DFT results

Ba2Cu2Al (space group Immm)
functional: r2SCAN meta-GGA
L* (CIELAB colour): 80
colour parameter a*: -3
b* value: 10
chroma C*: 10

AgTe2Se (space group No. 160)
functional: r2SCAN+rVV10
L* (CIELAB colour): 93
colour parameter a*: 0.00
b* value: 0.00
chroma C*: 0.00

Hf2MnAg (space group P4/mmm)
functional: r2SCAN meta-GGA
L* (CIELAB colour): 76
colour parameter a*: -2
b* value: 0.00
chroma C*: 2

Mg2Pt4Cu3 intermetallic (space group No. 12)
functional: r2SCAN meta-GGA
L* (CIELAB colour): 83
colour parameter a*: 0.00
b* value: 4
chroma C*: 4

PtAuSb4 (space group P21/c)
functional: r2SCAN meta-GGA
L* (CIELAB colour): 81
colour parameter a*: 0.00
b* value: -2
chroma C*: 2

CaYNi8C2 (calcium yttrium nickel carbide) (space group No. 191)
functional: r2SCAN meta-GGA
L* (CIELAB colour): 80
colour parameter a*: -2
b* value: 2
chroma C*: 3

La2MgAg3Sn4 intermetallic (space group No. 115)
functional: r2SCAN meta-GGA
L* (CIELAB colour): 77
colour parameter a*: 1
b* value: 0.00
chroma C*: 1

Ni12Sn3Te (nickel tin telluride) (space group No. 123)
functional: r2SCAN meta-GGA
L* (CIELAB colour): 82
colour parameter a*: 1
b* value: 13
chroma C*: 13

Sc2MgIr4In intermetallic (space group No. 123)
functional: r2SCAN meta-GGA
L* (CIELAB colour): 79
colour parameter a*: 8
b* value: 11
chroma C*: 14

W5Mn intermetallic (space group No. 65)
functional: r2SCAN meta-GGA
L* (CIELAB colour): 81
colour parameter a*: 1
b* value: 5
chroma C*: 5

Ba2Sn4Bi5 intermetallic (space group No. 12)
functional: r2SCAN+rVV10
L* (CIELAB colour): 84
colour parameter a*: 0.00
b* value: 2
chroma C*: 2

Ti2AlSn intermetallic (space group No. 123)
functional: r2SCAN meta-GGA
L* (CIELAB colour): 73
colour parameter a*: 1
b* value: 1
chroma C*: 2

CaScTiIr2 intermetallic (space group No. 119)
functional: r2SCAN meta-GGA
L* (CIELAB colour): 73
colour parameter a*: 0.00
b* value: 0.00
chroma C*: 0.00

MgPtZn intermetallic (space group No. 63)
functional: r2SCAN meta-GGA
L* (CIELAB colour): 87
colour parameter a*: 1
b* value: 11
chroma C*: 11

VNiZn intermetallic (space group No. 107)
functional: r2SCAN meta-GGA
L* (CIELAB colour): 79
colour parameter a*: -4
b* value: -1
chroma C*: 4

MgZrCu intermetallic (space group No. 189)
functional: r2SCAN meta-GGA
L* (CIELAB colour): 80
colour parameter a*: 4
b* value: 1
chroma C*: 5

CuRhTe4 (copper rhodium telluride) (space group No. 10)
functional: r2SCAN+rVV10
L* (CIELAB colour): 80
colour parameter a*: -1
b* value: 3
chroma C*: 3

DyCu4Au intermetallic (space group No. 216)
functional: r2SCAN meta-GGA
L* (CIELAB colour): 76
colour parameter a*: -9
b* value: -6
chroma C*: 11

Y3Pt2Zn4 intermetallic (space group No. 12)
functional: r2SCAN meta-GGA
L* (CIELAB colour): 83
colour parameter a*: -2
b* value: 17
chroma C*: 17

ScPt2Ga2 intermetallic (space group No. 11)
functional: r2SCAN meta-GGA
L* (CIELAB colour): 74
colour parameter a*: -2
b* value: -2
chroma C*: 2

YCu4P3 (space group P4/nmm)
functional: r2SCAN meta-GGA
L* (CIELAB colour): 75
colour parameter a*: -1
b* value: -1
chroma C*: 1

Dy2Rh3Ge5 (space group Ibam)
functional: r2SCAN meta-GGA
L* (CIELAB colour): 72
colour parameter a*: 0.00
b* value: 1
chroma C*: 1

Zr5Si3B (space group No. 193)
functional: r2SCAN meta-GGA
L* (CIELAB colour): 76
colour parameter a*: -2
b* value: 0.00
chroma C*: 2

BaCu3Rh4O12 (barium copper rhodium oxide) (space group No. 204)
functional: r2SCAN+U
L* (CIELAB colour): 67
colour parameter a*: -4
b* value: -1
chroma C*: 4

titanium mononitride (space group No. 194)
functional: r2SCAN meta-GGA
L* (CIELAB colour): 81
colour parameter a*: -4
b* value: 19
chroma C*: 19

La4Ni3Sn intermetallic (space group No. 25)
functional: r2SCAN meta-GGA
L* (CIELAB colour): 77
colour parameter a*: 1
b* value: 0.00
chroma C*: 1

Na2CdPb intermetallic (space group No. 216)
functional: r2SCAN meta-GGA
L* (CIELAB colour): 86
colour parameter a*: -8
b* value: 2
chroma C*: 8

YSc5Ga6 intermetallic (space group No. 71)
functional: r2SCAN meta-GGA
L* (CIELAB colour): 81
colour parameter a*: 1
b* value: 0.00
chroma C*: 1

Hf3GaC (hafnium gallium carbide) (space group No. 63)
functional: r2SCAN meta-GGA
L* (CIELAB colour): 73
colour parameter a*: -1
b* value: 6
chroma C*: 6

La4PdGa intermetallic (space group No. 15)
functional: r2SCAN meta-GGA
L* (CIELAB colour): 84
colour parameter a*: -2
b* value: 5
chroma C*: 5

Rh2Ir3Cu (space group C2/c)
functional: r2SCAN meta-GGA
L* (CIELAB colour): 90
colour parameter a*: 0.00
b* value: 3
chroma C*: 3

Yb2Pt (space group Pnma)
functional: r2SCAN meta-GGA
L* (CIELAB colour): 81
colour parameter a*: -4
b* value: 4
chroma C*: 6